crystal  symmetry  system  theory  remark  result
Rb + Y system (two neutral atoms in free space)  -  lowest electronic state found, relative to the separate atoms  scalar-relativistic ωB97M-V  not checked against measurements  interaction energy (1.3 Å apart) 67.91 eV; interaction energy (1.4 Å apart) 47.80 eV; interaction energy (1.5 Å apart) 34.05 eV; interaction energy (1.6 Å apart) 24.39 eV; interaction energy (1.8 Å apart) 12.63 eV; interaction energy (2 Å apart) 6.521 eV
H/Si(100)-(2×1) (1 ML, one H per dimer atom)  -  reacted 3-hexyne (inserted into a surface Si-Si bond), coverage 0.85 per nm²  r2SCAN on r2SCAN+rVV10 geometries  other products may be lower  shift of the vacuum level by the adsorbate (relative to the adsorbate-free surface) -0.43 eV
CH$_3$N adsorbed on CoSi$_2$(110) exposing both Co and Si atoms  -  -  rev-vdW-DF2  -  shortest bond from adsorbate N to surface Si 1.75 Å; C-H bond length within the adsorbate 1.10 Å; C-N bond length within the adsorbate 1.46 Å
CuAl2  I4/mcm  Ru on Cu's site  r2SCAN meta-GGA  not checked against measurements  solution energy (against bulk Ru and bulk Cu) -0.89 eV
alpha-Al2O3  R-3c  C on Al's site next to interstitial H, charge -1, spin 1/2, about C1 symmetry, nucleus: Al with 6 O at 1.77 to 2.04 Å, 2.79 Å from the atom with the most spin  PBEsol on HSE06 geometries  this charge is never the stable one  quadrupole coupling eQVzz/h of ²⁷Al -5.53 MHz; net spin on the atom (in its Voronoi cell) 0.011 electrons
Mo (molybdenum)  Im-3m  substitutional Y on the Mo site at the 1/2⟨111⟩ screw dislocation, Burgers vector 1/2⟨111⟩, line along ⟨111⟩, one defect per 8.1 Å of line  r2SCAN on PBEsol geometries  this method missed its lab check in other metals  binding energy to the dislocation (positive if they attract) 0.56 eV
monoclinic HfO$_2$ (P21/c) alloyed with Ge at 18.8% of the metal sites  -  stress-free, one quasi-random Hf26Ge6O64 cell  r2SCAN+rVV10  the monoclinic phase is strongly distorted  density 9.403 g/cm³; effective polar phonon frequency 332 cm-1
Nb  Im-3m  Co migration by the vacancy mechanism, path: the lowest for long-range travel, on Nb's site, paired with a vacancy of Nb  DFT (PBEsol)  an unconfirmed saddle; this method missed its lab check  lowest principal value of the saddle's elastic dipole less the ground state's orientation average (positive if it expands the crystal) 1.0 eV; middle principal value of the saddle's elastic dipole less the ground state's orientation average (positive if it expands the crystal) 3.7 eV; highest principal value of the saddle's elastic dipole less the ground state's orientation average (positive if it expands the crystal) 3.7 eV
gas-phase dissociative ionization e⁻ + nPrOH → C2H5 + CH2OH⁺ + 2 e⁻  -  parent molecule: 1-propanol  ωB97M-V//ωB97X-D3(BJ)  -  thermochemical threshold energy at 0 K 11.08 eV
α-cristobalite SiO$_2$(101) at a coverage of 4.9 NH$_2$ nm⁻²  -  band of the twist of NH2 bonded to Hf and Si (mixed with the wag of NH2 bonded to Hf and Si; the lower in wavenumber of 2 such; one mode per cell) at the reacting site after the step N-H* + HfCl4 → N-HfCl3* + HCl, 1.6 nm² cell  DFT (PBEsol)  not checked against measurements; one of several forms of this termination; the product may have lower forms  infrared intensity (per cell, field normal to the surface) 46 km/mol
sinoite (disilicon dinitride oxide)  -  $\mathrm{Al_{i}}$ defect, in the growth that favours it most, with chemical potentials relative to the elements of -1.27 eV for Al  r2SCAN with HSE06 band edges  a lower state may be missing; not checked against measurements  formation energy with Fermi level at valence band top (charge +1) 2.01 eV; formation energy with Fermi level at valence band top (charge -2) 15.71 eV; formation energy with Fermi level in mid gap 5.32 eV
gas-phase abstraction Ir(MeCp)(cod) + OH → Ir(cyclo[C(CH2)CHCHCHCH])(cod) + H2O  -  cod: 1,5-cyclooctadiene  ωB97X-D3(BJ)  -  reaction entropy at 298 K and 1 bar 5.4 J/(mol K); zero-point contribution to the reaction enthalpy -2.7 kJ/mol
a-InGaZnO$_4$ at a low density of 4.75 g/cm³  -  In atom (bonded to 5 O; to 4 O without the defect; 3.30 Å from the defect) at an O vacancy (charge +2; the missing O was bonded to 1 In, 1 Ga and 1 Zn; nearest metals Zn at 2.3 Å, In at 3.3 Å, Ga at 3.3 Å and In at 3.6 Å)  r2SCAN meta-GGA  such values missed their lab check, which had only other elements; a learned potential made the glass  quadrupole coupling C_Q of ¹¹⁵In -298 MHz; field-gradient asymmetry η 0.62
polar orthorhombic (Pca21) Hf0.5Zr0.5O2 with Co on 6.25% of the cation sites and compensating vacancies on 3.12% of the O sites  -  stress-free, one quasi-random Hf15Zr15Co2O62 cell, uniform polarization reversal through the tetragonal structure  HSE06 on r2SCAN+rVV10 geometries  not checked against measurements; the tetragonal structure is distorted  switching barrier 34.1 meV per formula unit
gas-phase dissociative electron attachment e⁻ + Si(OMe)2(OEt) → Si(OMe)(OEt)⁻ + OCH3  -  -  B2GP-PLYP-D3(BJ)//ωB97X-D3(BJ)  not checked against measurements  thermochemical threshold energy at 0 K 3.13 eV
Ta$_5$As$_4$  I4/m  r2SCAN structure  r2SCAN + spin-orbit coupling  -  product ρλ of resistivity and mean free path (constant mean free path, along a) 50.4 ×10⁻¹⁶ Ω m²; product ρλ of resistivity and mean free path (constant mean free path, along c) 24.3 ×10⁻¹⁶ Ω m²; product ρλ of resistivity and mean free path (constant mean free path, from the conductivity's mean over directions) 37.1 ×10⁻¹⁶ Ω m²